Simulation summary

According to HSE06 with spin–orbit coupling, conduction electrons in Rb2LiPO4 (Cmc21, No. 36) has a Seebeck coefficient at 900 K and a carrier concentration of 1e+18 cm⁻³ of -537 uV/K, a Seebeck coefficient at 900 K and a carrier concentration of 1e+19 cm⁻³ of -340 uV/K and a Seebeck coefficient at 900 K and a carrier concentration of 1e+20 cm⁻³ of -158 uV/K. At the r2SCAN and r2SCAN+rVV10 level, P2Te4O13 (P21/c, No. 14) shows an ε(0) of 16.8. According to r²SCAN, enargite-type Cu3PSe4 (T/K = 300) has a phononic part of the thermal conductivity for heat flow along the crystallographic a axis of 2.9 W/m·K, a κL,b of 2.7 W/m·K and a κ_lat (c axis) of 3.4 W/m·K. According to HSE06 with spin–orbit coupling, hole carriers in naldrettite (Pd2Sb) has a Seebeck coefficient at 900 K and a carrier concentration of 1e+18 cm⁻³ of 4 uV/K, a Seebeck coefficient at 900 K and a carrier concentration of 1e+19 cm⁻³ of 4 uV/K, a Seebeck coefficient at 900 K and a carrier concentration of 1e+20 cm⁻³ of 4 uV/K and a Seebeck coefficient at 900 K and a carrier concentration of 1e+21 cm⁻³ of 11 uV/K.